First-principles data

Calculations on substitutional fluorine on the antimony site in ordered AlSb0.5As0.5 (P-4m2) (chemically ordered alloy) with DD-RSH-CAM yield a nearest-neighbour F–Al distance, charge state +2 of 1.86 Å, a F off-site displacement, q = +2 of 1.21 Å, a nearest-neighbour F–Al distance, charge state 0 of 1.87 Å and a F off-site displacement, q = 0 of 1.44 Å.